Calculated properties

r2SCAN ΔSCF run on a-InGaZnO4 (cooling rate 3 K/ps), O atom (neighbours Ga at 1.88 Å (which has 4 O), In at 2.22 Å (6 O), In at 2.28 Å (5 O), In at 2.31 Å (6 O)), pristine, quenched model 2 (remark: not checked against measurements; a learned potential made the glass) finished: core-level O 1s binding-energy shift (relative to its element's mean in the defect-free film) = 0.05 eV